Crystal	Case	Functional	Remark	Common logarithm of the net per-site reaction rate in s⁻¹ at 150 °C, competition from other reactions ignored	Common logarithm of the net per-site reaction rate in s⁻¹ at 250 °C, competition from other reactions ignored	Common logarithm of the net per-site reaction rate in s⁻¹ at 350 °C, competition from other reactions ignored
amorphous SiO₂ surface bearing 4.1 OH groups per nm²	reaction [C5H13O2Si]* + Mo(cht)(CO)3 → [C5H13O2Si]Mo(cht)(CO)2* + CO (Mo(cht)(CO)3 = tricarbonyl(cycloheptatriene)molybdenum) at a full inhibitor layer of trimethoxy(propyl)silane (bound by Si(nPr)(OMe)3 + H* → SiC5H13O2* + CH4O; 2.8 per nm²), less one molecule per cell,, surface cell area 1.45 nm², p = 10 Pa	transition-state theory on optB88-vdW//r2SCAN+rVV10	not checked against measurements; from a constrained structure, not a true saddle; one patch of a glass that a learned potential made; the constraint may raise the top; the slab has a lower form; with estimated vibrations	-13.4	-11.0	-9.4